Computed values

Task: estimate the EAM (force field) result for Ni2CuAl4 [R3m] (remark: doubtful: it relaxed to a cell whose proportions differ from the given one's by over 8%).
Answer: G_Hill 32.80 GPa, Hill Young's modulus E_H 86.94 GPa, elastic stiffness coefficient c11 127.1 GPa, elastic stiffness coefficient c12 59.13 GPa, elastic stiffness coefficient c13 55.83 GPa and elastic stiffness coefficient c33 152.9 GPa

Task: estimate the r2SCAN result for Cs2I6NaV [P-3m1] (under +1.5% shear between [1-100] and [0001]).
Answer: magnetic moment 0.2 μB/atom